Simulation summary

tetragonal MgCdZn2Te4 (#121), cobalt dopant on a magnesium site by r2SCAN+rVV10 with HSE06 band edges (remark: further charges may be stable) -> full width at half maximum of the emission band at 300 K for hole capture at charge -1 0.23 eV
trigonal Hf2(CN2)N2 (#164), hafnium self-interstitial, in equilibrium with the host's decomposition products by r2SCAN with HSE06 band edges -> defect formation energy of the +4 charge state for E_F at the valence band edge 0.51 eV, defect formation energy of the +3 charge state for E_F at the valence band edge 2.43 eV, defect formation energy of the +2 charge state for E_F at the valence band edge 3.34 eV, defect formation energy of the +1 charge state for E_F at the valence band edge 5.45 eV, defect formation energy of the 0 charge state for E_F at the valence band edge 7.17 eV, defect formation energy of the -1 charge state for E_F at the valence band edge 9.95 eV
low quartz (SiO2), complex formed by a sulfur dopant on an oxygen site and sodium at an interstitial site by HSE06 (remark: S_O–Na_i(+3) may not be converged; the host may rearrange around S_O–Na_i(+3)) -> total magnetisation (charge state +3) 0 μB
monoclinic Y4Fe3B6(001) surface (#12), terminated by a half-occupied layer of Fe, with 2 Y beneath by r²SCAN -> average surface stress (f_xx + f_yy)/2 (positive in tension) 0.6 N/m
monoclinic BaPtCl6 (#15), potassium dopant on a barium site, in equilibrium with the host's decomposition products by r2SCAN+rVV10 with HSE06 band edges (remark: further charges may be stable) -> defect formation energy at mid-gap 1.05 eV
HfTi2Pt4Sb4 (I-42m), (110) surface, ending in Pt over Ti2Sb2, from the bulk band edges by r²SCAN -> IP 4.8 eV
rhombohedral SrTiO3(10-11) surface (#167), terminated by a half-occupied layer of SrO, with O beneath by r²SCAN -> Δz of surface Sr (positive away from the slab center) 0.07 Å, Δz of surface O (positive away from the slab center) -0.20 Å
scheelite-type ScVO4 (I41/a), interstitial Sc by r2SCAN with HSE06 band edges -> full width at half maximum of the emission band at 300 K for hole capture at charge +2 0.62 eV